Calculated properties

At the rev-vdW-DF2 level, the reaction MoO2Br2* + H* → MoO2Br* + HBr* on Si-terminated tetragonal MoSi2(112) precovered with 7.3 H per nm² (1.24 nm² cell) (remark: the surface itself rearranges; the layer rearranges into a higher form than its reference, and a lower one may exist) shows a d_TS(Mo-Br), breaking bond of 5.01 Å, a Br-H bond length in the transition state (forming bond) of 1.44 Å, a rigid-slab imaginary frequency at the first-order saddle point, given as a positive number of 16 1/cm, a Q_ads^TS (Bader, net) of -2.65 e and a zero-point vibrational energy correction to the forward reaction barrier of -0.06 eV.
At the rev-vdW-DF2 level, the reaction MoOBr* → MoO* + Br* on Si-terminated Mo5Si3(110) (remark: the barrier may be too low, as DFT didn't follow the whole path) shows a d_TS(Mo-Br), breaking bond of 3.51 Å, a rigid-slab imaginary frequency at the first-order saddle point, given as a positive number of 50 1/cm, a Q_ads^TS (Bader, net) of -0.21 e and a zero-point vibrational energy correction to the forward reaction barrier of 0.00 eV.